Simulation summary

RbLuP2O7 in P21/c, no. 14 by r2SCAN -> elastic constant (C11) 53.2 GPa, elastic constant (C12) 23.3 GPa, elastic constant (C13) 19.5 GPa, elastic constant (C22) 90.8 GPa, elastic constant (C23) 18.5 GPa, elastic constant (C33) 106 GPa
Al10Si2O19 in Pm, no. 6 by r2SCAN -> elastic constant (C44) 84.6 GPa, elastic constant (C55) 68.3 GPa, elastic constant (C66) 58.9 GPa, elastic constant (C15) 9.4 GPa, elastic constant (C25) 12.3 GPa, elastic constant (C35) 23.9 GPa
Ba2Yb(BO3)2Cl in P21/m by r2SCAN -> elastic constant (C46) -18.3 GPa
Dy6Zn23 in Fm-3m, no. 225 by r2SCAN -> elastic constant (C11) 135 GPa, elastic constant (C12) 61.5 GPa, elastic constant (C44) 59.1 GPa
Hf2MoGa in P4/mmm, no. 123 by r2SCAN -> elastic constant (C11) 233 GPa, elastic constant (C12) 110 GPa, elastic constant (C13) 98.3 GPa, elastic constant (C33) 202 GPa, elastic constant (C44) 65.5 GPa, elastic constant (C66) 67.7 GPa
C12H10CuN2O6 in Cc, no. 9 by r2SCAN+rVV10 -> elastic constant (C46) -0.6 GPa
Fe3Sn7 in Im-3m, no. 229 by r2SCAN -> elastic constant (C11) 122 GPa, elastic constant (C12) 27.3 GPa, elastic constant (C44) 17.7 GPa
HfTi2NiPd3As4 in Pm by r2SCAN -> elastic constant (C46) 1.0 GPa
Y2Fe2Ir3B4 in Fmmm, no. 69 by r2SCAN -> elastic constant (C11) 390 GPa, elastic constant (C12) 126 GPa, elastic constant (C13) 123 GPa, elastic constant (C22) 250 GPa, elastic constant (C23) 190 GPa, elastic constant (C33) 266 GPa
NiC4O4·4H2O in C2/c, no. 15 by r2SCAN+U+rVV10 -> elastic constant (C11) 39.2 GPa, elastic constant (C12) 47.1 GPa, elastic constant (C13) 14.9 GPa, elastic constant (C22) 123 GPa, elastic constant (C23) 24.9 GPa, elastic constant (C33) 44.0 GPa
BiInSe2 in R3m by r2SCAN+rVV10 -> elastic constant (C11) 56.1 GPa, elastic constant (C12) 24.3 GPa, elastic constant (C13) 18.5 GPa, elastic constant (C33) 38.0 GPa, elastic constant (C44) 12.5 GPa, elastic constant (C14) -1.9 GPa
CaY2O4 in Cmcm, no. 63 by r2SCAN -> elastic constant (C44) 80.1 GPa, elastic constant (C55) 14.2 GPa, elastic constant (C66) 55.2 GPa
Ir2PtB2 in I4/mmm by r2SCAN -> elastic constant (C11) 456 GPa, elastic constant (C12) 129 GPa, elastic constant (C13) 204 GPa, elastic constant (C33) 477 GPa, elastic constant (C44) 129 GPa, elastic constant (C66) 85.2 GPa
La3Re2O9 in P-1, no. 2 by r2SCAN -> elastic constant (C45) 1.2 GPa, elastic constant (C46) -6.5 GPa, elastic constant (C56) -5.2 GPa
BiTeSe in C2/m by r2SCAN+rVV10 -> elastic constant (C44) 26.3 GPa, elastic constant (C55) 7.9 GPa, elastic constant (C66) 7.2 GPa, elastic constant (C15) -7.2 GPa, elastic constant (C25) 5.9 GPa, elastic constant (C35) 3.7 GPa
Y6Sn2SbSe3 in C2/m, no. 12 by r2SCAN+rVV10 -> elastic constant (C46) -11.7 GPa
Sn5Se6 in C2/m, no. 12 by r2SCAN+rVV10 -> elastic constant (C11) 73.4 GPa, elastic constant (C12) 28.0 GPa, elastic constant (C13) 36.1 GPa, elastic constant (C22) 73.5 GPa, elastic constant (C23) 35.1 GPa, elastic constant (C33) 64.8 GPa
La2NiCuZn4 in Amm2, no. 38 by r2SCAN -> elastic constant (C44) 23.7 GPa, elastic constant (C55) 27.0 GPa, elastic constant (C66) 59.0 GPa
GaAsO3 in Cm, no. 8 by r2SCAN (remark: elastically unstable) -> elastic constant (C46) 8.8 GPa
Hf2Ga3 in Fdd2, no. 43 by r2SCAN -> elastic constant (C11) 249 GPa, elastic constant (C12) 71.0 GPa, elastic constant (C13) 65.2 GPa, elastic constant (C22) 232 GPa, elastic constant (C23) 94.4 GPa, elastic constant (C33) 218 GPa
C4H6O6 in P-1, no. 2 by r2SCAN+rVV10 -> elastic constant (C44) 25.3 GPa, elastic constant (C55) 27.2 GPa, elastic constant (C66) 28.1 GPa, elastic constant (C14) 13.1 GPa, elastic constant (C15) -17.3 GPa, elastic constant (C16) -22.6 GPa
Ba9As4S15 in R3m, no. 160 by r2SCAN+rVV10 -> elastic constant (C11) 58.4 GPa, elastic constant (C12) 24.3 GPa, elastic constant (C13) 25.7 GPa, elastic constant (C33) 54.2 GPa, elastic constant (C44) 19.1 GPa, elastic constant (C14) -5.2 GPa
Co2InGa in P4/mmm, no. 123 by r2SCAN -> elastic constant (C11) 204 GPa, elastic constant (C12) 93.7 GPa, elastic constant (C13) 106 GPa, elastic constant (C33) 183 GPa, elastic constant (C44) 93.3 GPa, elastic constant (C66) 91.4 GPa
C14H14Cl2N4Zn in P21 by r2SCAN+rVV10 -> elastic constant (C44) 14.7 GPa, elastic constant (C55) 9.2 GPa, elastic constant (C66) 6.2 GPa, elastic constant (C15) 2.3 GPa, elastic constant (C25) 1.5 GPa, elastic constant (C35) 6.1 GPa